First-principles data

tetragonal BaIrSi3 [I4mm] was studied in r2SCAN, where its B_0 equals 105 GPa.